| Compound | Symmetry | System | Functional | Remark | Result |
|---|---|---|---|---|---|
| Ru4IrCu3Al6 | Amm2 | +0.5% biaxial strain in the (001) plane | DFT (PBEsol) | - | average DOS within approximately ±0.4 eV of the Fermi level 0.505 states/eV per atom; energy relative to the unstrained structure 0.749 meV per atom; mean in-plane stress σ$_∥$ (positive = tensile) 1.828 GPa |
| MoWTa$_2$S$_8$ | No. 25 | - | r²SCAN+D3(BJ) | - | average DOS within approximately ±0.4 eV of the Fermi level 0.320 states/eV per atom |
| NiCo2S4 | Fd-3m | - | DFT (r2SCAN) | - | average DOS within approximately ±0.4 eV of the Fermi level 0.532 states/eV per atom |
| Co$_8$MoNb$_3$ | No. 115 | - | DFT (PBEsol) | - | average DOS within approximately ±0.4 eV of the Fermi level 1.641 states/eV per atom; largest single-site spin moment (m$_{max}$) 0.000 μB |
| Ni$_2$CdO$_4$ | No. 227 | NM calculation | PBE+U | doubtful | average DOS within approximately ±0.4 eV of the Fermi level 0.771 states/eV per atom |
| Mn$_4$ZnO$_8$ | No. 166 | - | WC | - | average DOS within approximately ±0.4 eV of the Fermi level 0.457 states/eV per atom; spin polarization near E$_F$ -53.88 %; largest single-site spin moment (m$_{max}$) 3.217 μB |
| NbSTe | No. 216 | - | DFT (PBEsol) | - | average DOS within approximately ±0.4 eV of the Fermi level 0.669 states/eV per atom |
| ZrNb5CN5 | P3m1 | at 8 GPa | DFT (r2SCAN) | - | average DOS within approximately ±0.4 eV of the Fermi level 0.393 states/eV per atom |
| MoWNb$_2$O$_8$ | No. 12 | - | PBE+U | - | average DOS within approximately ±0.4 eV of the Fermi level 0.325 states/eV per atom; spin polarization near E$_F$ -36.62 %; largest single-site spin moment (m$_{max}$) 2.105 μB |
| Al$_{12}$WNbTa$_2$ | No. 47 | pressure: 20 GPa | DFT (PBEsol) | doubtful | average DOS within approximately ±0.4 eV of the Fermi level 0.203 states/eV per atom |
| Bi$_4$Sr$_3$ | No. 43 | - | DFT (PBEsol) | - | average DOS within approximately ±0.4 eV of the Fermi level 0.304 states/eV per atom |
| Sn6GePb9 | R3m | - | r²SCAN+rVV10 | - | average DOS within approximately ±0.4 eV of the Fermi level 0.244 states/eV per atom |
| Sc$_2$BN$_3$ | No. 123 | - | DFT (PBEsol) | - | average DOS within approximately ±0.4 eV of the Fermi level 0.184 states/eV per atom |
| Mo$_2$W$_2$Se$_3$Te$_5$ | No. 6 | +1% [010] uniaxial strain | PBE+D3(BJ) | - | average DOS within approximately ±0.4 eV of the Fermi level 0.334 states/eV per atom; energy relative to the unstrained structure 0.559 meV per atom; uniaxial stress σ (positive in tension) 0.978 GPa |
| Al$_2$PtCo$_2$Ni | No. 115 | - | AM05 | - | average DOS within approximately ±0.4 eV of the Fermi level 1.130 states/eV per atom; spin polarization near E$_F$ -63.99 %; largest single-site spin moment (m$_{max}$) 1.862 μB |
| InSn | No. 227 | - | DFT (PBEsol) | doubtful: the k-mesh, or the interpolation on it, may be too coarse | average DOS within approximately ±0.4 eV of the Fermi level 0.467 states/eV per atom; energy relative to the C2/m ordering 0.461 meV per atom |
| SnGe2Sb2Se6 | R3m | - | optB88-vdW | - | average DOS within approximately ±0.4 eV of the Fermi level 0.202 states/eV per atom |
| rhombohedral Bi | R-3m | - | DFT (PBE) | - | average DOS within approximately ±0.4 eV of the Fermi level 0.190 states/eV per atom; energy relative to the Pm$\bar{3}$m phase -52.32 meV per atom |
| NiPtCd2Al8 | P2/m | -0.75% biaxial strain in the (001) plane | DFT (PBE) | - | average DOS within approximately ±0.4 eV of the Fermi level 0.304 states/eV per atom |
| Co11Pd3 | P3m1 | +1.2% biaxial strain in the (0001) plane | DFT (PBEsol) | - | average DOS within approximately ±0.4 eV of the Fermi level 0.930 states/eV per atom; spin polarization near E$_F$ -63.16 %; largest single-site spin moment (m$_{max}$) 1.868 μB; energy relative to the unstrained structure 4.633 meV per atom; mean in-plane stress σ$_∥$ (positive = tensile) 5.246 GPa |
| Ni$_2$RuPdGe$_2$Si$_2$ | No. 6 | pressure: 5 GPa | DFT (PBE) | - | average DOS within approximately ±0.4 eV of the Fermi level 0.277 states/eV per atom |
| Ti3Ta3Al2C4 | P-3m1 | +2.4% biaxial strain in the (0001) plane | WC | - | average DOS within approximately ±0.4 eV of the Fermi level 0.322 states/eV per atom |
| WSiC$_2$ | No. 8 | (001) biaxial strain, ε$_∥$ = -2.4%, ε$_⊥$ = 0 | DFT (PBE) | - | average DOS within approximately ±0.4 eV of the Fermi level 0.323 states/eV per atom |
| Ni$_2$Co$_2$RuSi$_{10}$ | No. 166 | (0001) biaxial strain, ε$_∥$ = +2%, ε$_⊥$ = 0 | DFT (PBEsol) | - | average DOS within approximately ±0.4 eV of the Fermi level 0.294 states/eV per atom; energy relative to the unstrained structure 12.79 meV per atom; mean in-plane stress σ$_∥$ (positive = tensile) 7.465 GPa |